DFT results

| formula | symmetry | case | theory | remark | result | experiment |
|---|---|---|---|---|---|---|
| TaPt2Ni | Pmmn | - | PBEsol | - | volume 14.3 Å³ per atom | - |
| tetragonal Sn2CdTe3 | I4/mmm, #139 | - | HSE06 | - | calculated band gap 0.00 eV | - |
| trigonal V5Ba5O14 | P-3m1, #164 | Bi_V defect (site 2 of 3), 1 of 5 replaced | BEEF-vdW | - | substitution energy 3.65 eV | - |
| K2H2VOF5 | C2/c | Ti substituting for V, 1 in 4 | r²SCAN | - | net spin moment of the cell 7 μB; largest spin moment on one atom 1.650 μB | - |
| cubic Sc4Si3 | I-43d, #220 | As_Si defect, 1 of 12 replaced | PBEsol | - | substitution energy -1.27 eV | - |
| tetragonal In3S4 | I4_1/amd, #141 | - | HSE06 | - | density of states within about 0.4 eV of the Fermi level 0.296 states/eV per atom | - |
| hcp Al(10-11) surface | P6_3/mmc, #194 | film 6.5 angstroms in thickness | r²SCAN+D3(BJ)-ATM | - | surface energy 1.10 J/m² | Al (Fm-3m): mean surface energy = 1.08 J/m² (at the melting point) |
| orthorhombic CrSeBr | Pmmn, #59 | freestanding sheet, 2-layer stack | rVV10+SOC | - | net moment 1.00 μB per atom | - |
| trigonal BiIn5Ag2Ni2(11-20) surface | P3m1, #156 | film 6.8 angstroms in thickness | r²SCAN+rVV10 | - | density of states within about 0.2 eV of the Fermi level 0.424 states/eV per atom | - |
| HfIrAl5 | P4/mmm | Ta substituting for Hf, 1 in 4 | SG4 | - | substitution energy 1.20 eV | - |
| C14 LuMg2(10-10) surface | P6_3/mmc, #194 | film 15.4 angstroms in thickness | PET-OMAD-S (machine-learned potential) | - | surface energy 0.96 J/m² | - |
| TaW2MoAs6 | Cm | neutral W vacancy (6-fold site), 30-atom cell, from the pure elements | PET-OMAD-S (machine-learned potential) | - | defect formation energy 2.05 eV | - |
| Au2Ag3 | - | (100) film, about 10 Å thick | HSEsol | doubtful | density of states within about 0.2 eV of the Fermi level 0.221 states/eV per atom | - |
| hexagonal AlIn3O6 | P-6m2, #187 | - | PBEsol | - | bulk modulus 174 GPa | - |
| orthorhombic WTi4Hf | Cmmm, #65 | - | PET-MAD-S 1.6 (machine-learned potential) | - | bulk modulus 113 GPa | - |
| rhombohedral Al3InP2As2(11-20) surface | R3m, #160 | film 6.0 angstroms in thickness | HSE06 | - | surface energy 0.84 J/m² | - |
| BaPtBi | P-6m2 | neutral H interstitial, 24-atom cell, from the pure elements | HSE06 | doubtful: it includes the strain energy of another functional's geometry | defect formation energy 0.10 eV | - |
| Sr2NiH5 | I4mm | - | optB88-vdW | - | density of states within about 0.2 eV of the Fermi level 0.265 states/eV per atom | - |
| orthorhombic ZnMgS2(010) surface | Pnma, #62 | film 3.7 angstroms in thickness | HSE06 | doubtful: the cells may differ in a second way, such as a distortion that only some of them made, so their differences needn't come from the stated change | surface energy 0.38 J/m² | - |
| Fe5Rh | C2/m | (100) surface, 4.3 Å film | HSE06 | doubtful: it includes the strain energy of another functional's geometry | surface energy 2.08 J/m² | - |
| tetragonal PdSr2 | I4/mmm, #139 | Au_Pd defect, 1 of 9 replaced | r²SCAN | - | substitution energy -0.43 eV | - |
| monoclinic Y4N2STe2(010) surface | C2/m, #12 | film 7.9 angstroms in thickness | HSE06 | - | calculated smallest direct gap 2.276 eV | - |
| orthorhombic CoPS(010) surface | Pmn2_1, #31 | film 4.4 angstroms in thickness | r²SCAN | - | mean distance to the nearest neighbour 2.120 Å; distance between the film's outermost nuclei 3.925 Å; shortest distance between two atoms 2.085 Å | - |
| AgSbSe3 | C2/m | (100) surface, 20.4 Å film | HSE06 | - | calculated band gap 0.00 eV | - |